Calculated properties

interstitial-type H defect near the interface of a monoclinic HfO2(001) layer on non-crystalline SiO2, z = 6.3 Å into a-SiO2 (z = 0 at interface 1), nearest bonded atoms 1 O at q = +1 and 1 Si at q = -1 / DFT (r2SCAN) (remark: one site in one model; its depth differs with its charge; the same calculation in HSE06 missed its lab check) / (+1/-1) charge transition level above the VBM of monoclinic HfO2 3.11 eV